compound  system  functional  remark  highest occupied energy level vs. that of the polar Pca2_1 polymorph, aligned on the anions [eV]  conduction-band offset relative to the polar Pca21 phase (anion-aligned) [eV]
Si:Hf$_{0.75}$Zr$_{0.25}$O$_2$ in the antipolar Pbca phase, 3.12 cation% Si  no applied stress, one SQS realization with cell contents Hf$_{23}$Zr$_8$SiO$_{64}$  HSE06 on r2SCAN+rVV10 geometries  not checked against measurements  0.06  -0.26
Y+W co-substituted Hf$_{0.5}$Zr$_{0.5}$O$_2$ with the tetragonal P42/nmc structure (cation-site fractions: 6.25% Y, 3.12% W)  no applied stress, one SQS realization with cell contents Zr$_{15}$Hf$_{14}$Y$_2$WO$_{64}$  HSE06 on r2SCAN+rVV10 geometries  not checked against measurements  -0.13  0.20
Sc/P-codoped Hf$_{0.5}$Zr$_{0.5}$O$_2$ in the antipolar Pbca phase, 3.12 cation% Sc and 3.12 cation% P  no applied stress, one SQS realization with cell contents Hf$_{15}$Zr$_{15}$ScPO$_{64}$  HSE06 on r2SCAN+rVV10 geometries  not checked against measurements  -0.02  -0.08
La-doped antipolar orthorhombic Pbca Hf$_{0.25}$Zr$_{0.75}$O$_2$ with 12.5% La on the cation sites and 3.12% charge-compensating O vacancies on the O sites  no applied stress, one SQS realization with cell contents Zr$_{21}$Hf$_7$La$_4$O$_{62}$  HSE06 on r2SCAN+rVV10 geometries  not checked against measurements; the polar phase is strongly distorted  -0.13  0.04
Sc-doped antipolar orthorhombic Pbca Hf$_{0.25}$Zr$_{0.75}$O$_2$ with 6.25% Sc on the cation sites and 1.56% charge-compensating O vacancies on the O sites  no applied stress, one SQS realization with cell contents Zr$_{23}$Hf$_7$Sc$_2$O$_{63}$  HSE06 on r2SCAN+rVV10 geometries  not checked against measurements  -0.11  -0.03
P21/c HfO$_2$ with 12.5% of the cations replaced by Y and 6.25% by Mo  no applied stress, one SQS realization with cell contents Hf$_{26}$Y$_4$Mo$_2$O$_{64}$  HSE06 on r2SCAN+rVV10 geometries  not checked against measurements  0.07  -0.01
non-polar orthorhombic (Pbcn) Hf0.5Zr0.5O2 with Se on 6.25% of the anion sites  stress-free, one quasi-random Hf16Zr16O60Se4 cell  HSE06 on r2SCAN+rVV10 geometries  not checked against measurements  -0.52  0.25
tetragonal (P42/nmc) ZrO2 with Tm on 6.25% of the cation sites and compensating vacancies on 1.56% of the O sites  stress-free, one quasi-random Zr30Tm2O63 cell  HSE06 on r2SCAN+rVV10 geometries  not checked against measurements; 4f levels left out  -0.12  0.67
non-polar orthorhombic (Pbcn) Hf0.5Zr0.5O2 with La on 6.25% of the cation sites and H on 3.12% of the anion sites  stress-free, one quasi-random Hf15Zr15La2O62H2 cell  HSE06 on r2SCAN+rVV10 geometries  not checked against measurements  -0.19  0.12
tetragonal (P42/nmc) Hf0.5Zr0.5O2 with Cr on 18.8% of the cation sites and compensating vacancies on 4.69% of the O sites  stress-free, one quasi-random Hf13Zr13Cr6O61 cell  HSE06 on r2SCAN+rVV10 geometries  not checked against measurements; the tetragonal cell is distorted, and is tetragonal only on average; an electronic state is unsure  0.25  -0.32
P21/c ZrO$_2$ with 3.12% of the cations replaced by Ba and 6.25% by Nb  no applied stress, one SQS realization with cell contents Zr$_{29}$Nb$_2$BaO$_{64}$  HSE06 on r2SCAN+rVV10 geometries  not checked against measurements  0.06  0.02
Si+Ti co-substituted ZrO$_2$ with the tetragonal P42/nmc structure (cation-site fractions: 3.12% Si, 3.12% Ti)  no applied stress, one SQS realization with cell contents Zr$_{30}$SiTiO$_{64}$  HSE06 on r2SCAN+rVV10 geometries  not checked against measurements; the polar phase is strongly distorted  -0.08  0.10
Sr-doped tetragonal (P42/nmc) Hf$_{0.75}$Zr$_{0.25}$O$_2$ with Sr on 6.25% of cation sites and compensating vacancies on 3.12% of O sites  no applied stress, one SQS realization with cell contents Hf$_{23}$Zr$_7$Sr$_2$O$_{62}$  HSE06 on r2SCAN+rVV10 geometries  not checked against measurements; the tetragonal cell is distorted, and is tetragonal only on average  0.02  0.57
yttrium and vanadium co-doped o-HfO$_2$ (Pbcn), dopant contents 6.25% Y and 6.25% V of cation sites  no applied stress, one SQS realization with cell contents Hf$_{28}$Y$_2$V$_2$O$_{64}$  HSE06 on r2SCAN+rVV10 geometries  not checked against measurements  -0.31  0.25
P42/nmc tetragonal HfO$_2$:(Al,H), Al on 3.12% of cation sites, H on 1.56% of anion sites  no applied stress, one SQS realization with cell contents Hf$_{31}$AlO$_{63}$H  HSE06 on r2SCAN+rVV10 geometries  not checked against measurements; the tetragonal cell is distorted, and is tetragonal only on average  0.05  0.16
antipolar Pbca Hf$_{0.5}$Zr$_{0.5}$O$_2$ co-doped with 3.12% Y on the cation sublattice and 1.56% H on the anion sublattice  no applied stress, one SQS realization with cell contents Zr$_{16}$Hf$_{15}$YO$_{63}$H  HSE06 on r2SCAN+rVV10 geometries  not checked against measurements  -0.11  -0.19